DFT results

| Crystal | Space group | System | Method | Remark | Result |
|---|---|---|---|---|---|
| orthorhombic SnWSe5 | Pmn2_1, no. 31 | at 2.5 GPa | DFT (PBE) | - | D(E) averaged from about 0.4 eV below to about 0.4 eV above EF 0.532 states/eV per atom |
| orthorhombic MgNi2P | Pnma, no. 62 | - | r2SCAN meta-GGA | - | D(E) averaged from about 0.4 eV below to about 0.4 eV above EF 0.363 states/eV per atom |
| trigonal ordered Sn0.25Si1.75GeC | P3m1, no. 156 | at 5 GPa | DFT (PBEsol) | doubtful: the cells may differ in a second way, such as a distortion that only some of them made, so their differences needn't come from the stated change | D(E) averaged from about 0.4 eV below to about 0.4 eV above EF 0.288 states/eV per atom |
| orthorhombic Nb2WVO8 | Cmm2, no. 35 | - | DFT-LDA | - | D(E) averaged from about 0.4 eV below to about 0.4 eV above EF 0.424 states/eV per atom; spin polarization around the Fermi energy 17.48 %; largest on-site spin moment 1.571 Bohr magnetons |
| Ag7CuNi4Sn4 | Pm | +2% biaxial strain in the (010) plane, other dimensions held | DFT (PBE) | - | D(E) averaged from about 0.4 eV below to about 0.4 eV above EF 0.466 states/eV per atom; E_strain 7.199 meV/atom; half-trace of the in-plane stress tensor (compression negative) 3.265 GPa |
| orthorhombic Ta2NbAl9 | Fmmm, no. 69 | - | WC | - | D(E) averaged from about 0.4 eV below to about 0.4 eV above EF 0.182 states/eV per atom |
| trigonal ordered Ta0.5Nb0.5P | P3m1, no. 156 | - | WC | - | D(E) averaged from about 0.4 eV below to about 0.4 eV above EF 0.576 states/eV per atom |
| orthorhombic Ti4Hf4CN7 | Amm2, no. 38 | - | DFT (PBEsol) | - | D(E) averaged from about 0.4 eV below to about 0.4 eV above EF 0.334 states/eV per atom |
| rhombohedral WRe3S4Te4 | R3m, no. 160 | - | DFT (PBE) | doubtful | D(E) averaged from about 0.4 eV below to about 0.4 eV above EF 0.257 states/eV per atom |
| monoclinic Ru2CoNiSi8 | Cm, no. 8 | [001] axis strained uniaxially by -3% | revTPSS | - | D(E) averaged from about 0.4 eV below to about 0.4 eV above EF 0.297 states/eV per atom |
| beta-Sn | - | - | r²SCAN+D3(BJ) | - | D(E) averaged from about 0.4 eV below to about 0.4 eV above EF 0.445 states/eV per atom |
| tetragonal Sr3Ru2O5Br2 | I4/mmm, no. 139 | (001) biaxial strain, ε = -1.5% | r2SCAN meta-GGA | - | D(E) averaged from about 0.4 eV below to about 0.4 eV above EF 0.603 states/eV per atom |
| rhombohedral Li8IrO6 | R-3, no. 148 | at 2.5 GPa | DFT-LDA | - | D(E) averaged from about 0.4 eV below to about 0.4 eV above EF 0.355 states/eV per atom; spin polarization around the Fermi energy -32.45 %; largest on-site spin moment 0.563 Bohr magnetons |
| orthorhombic Nb3CN2 | Pmmn, no. 59 | -3% (001) biaxial strain, out-of-plane dimension fixed | WC | - | D(E) averaged from about 0.4 eV below to about 0.4 eV above EF 0.424 states/eV per atom |
| ThTiB4 | Cmmm | - | BLYP | - | D(E) averaged from about 0.4 eV below to about 0.4 eV above EF 0.339 states/eV per atom |
| monoclinic SbNb2AsO10 | Pm, no. 6 | (001) biaxial strain, ε = +3.6% | DFT (PBE) | - | D(E) averaged from about 0.4 eV below to about 0.4 eV above EF 0.130 states/eV per atom; E_strain 30.54 meV/atom; half-trace of the in-plane stress tensor (compression negative) 10.02 GPa |
| orthorhombic NbW3Si8 | Cmmm, no. 65 | - | r2SCAN meta-GGA | - | D(E) averaged from about 0.4 eV below to about 0.4 eV above EF 0.222 states/eV per atom |
| monoclinic ordered Ti0.5Hf0.5CoSi | P2_1/m, no. 11 | with the lattice vectors of TiVCo2Si2 | DFT (PBE) | - | D(E) averaged from about 0.4 eV below to about 0.4 eV above EF 0.707 states/eV per atom |
| Pt2SSe3 | P-1 | - | DFT (PBE) | - | D(E) averaged from about 0.4 eV below to about 0.4 eV above EF 0.229 states/eV per atom |
| trigonal GePb7C7Sn | P3m1, no. 156 | - | DFT (PBEsol) | doubtful | D(E) averaged from about 0.4 eV below to about 0.4 eV above EF 0.221 states/eV per atom |
| orthorhombic Na9Sn4 | Cmcm, no. 63 | +3% [010]/[001] shear strain | vdW-DF | - | D(E) averaged from about 0.4 eV below to about 0.4 eV above EF 0.285 states/eV per atom |
| Au2CuIn3Sn6 | P3m1 | +1.6% biaxial strain in the (0001) plane, other dimensions held | DFT (PBEsol) | - | D(E) averaged from about 0.4 eV below to about 0.4 eV above EF 0.459 states/eV per atom; half-trace of the in-plane stress tensor (compression negative) 1.942 GPa |
| monoclinic RuPtNi2Al8 | C2, no. 5 | - | revPBE | - | D(E) averaged from about 0.4 eV below to about 0.4 eV above EF 0.463 states/eV per atom |
| trigonal WMo2N3 | P-3m1, no. 164 | [0001] axis strained uniaxially by +1% | DFT (PBEsol) | - | D(E) averaged from about 0.4 eV below to about 0.4 eV above EF 0.469 states/eV per atom; E_strain 2.067 meV/atom; uniaxial normal stress (compression negative) 6.352 GPa |
| V3Se4 | C2/m | no spin | LAK | - | D(E) averaged from about 0.4 eV below to about 0.4 eV above EF 0.734 states/eV per atom |
| cubic CoCuCr4O8 | F-43m, no. 216 | with the lattice vectors of CoCuRh4O8 | RPBE | - | D(E) averaged from about 0.4 eV below to about 0.4 eV above EF 0.362 states/eV per atom; spin polarization around the Fermi energy 87.72 %; largest on-site spin moment 2.809 Bohr magnetons |
| orthorhombic TiTaGeSi3 | C222, no. 21 | - | LDA+SOC | - | D(E) averaged from about 0.4 eV below to about 0.4 eV above EF 0.304 states/eV per atom |
| trigonal TiTa2Nb3N6 | P3m1, no. 156 | (0001) biaxial strain, ε = -1.6% | rev-vdW-DF2 | - | D(E) averaged from about 0.4 eV below to about 0.4 eV above EF 0.292 states/eV per atom |
| rhombohedral ordered Si3.5Ge1.5C2 | R3m, no. 160 | - | PBE+D2 | - | D(E) averaged from about 0.4 eV below to about 0.4 eV above EF 0.238 states/eV per atom |
| monoclinic V5SnN6 | C2/m, no. 12 | - | DFT (PBEsol) | - | D(E) averaged from about 0.4 eV below to about 0.4 eV above EF 0.693 states/eV per atom |
| tetragonal Ba3Sn2Te7 | I4/mmm, no. 139 | - | optB88-vdW | doubtful | D(E) averaged from about 0.4 eV below to about 0.4 eV above EF 0.353 states/eV per atom |
| hexagonal NbMo3Se8 | P-6m2, no. 187 | - | GFN1-xTB (tight binding) | - | D(E) averaged from about 0.4 eV below to about 0.4 eV above EF 0.281 states/eV per atom |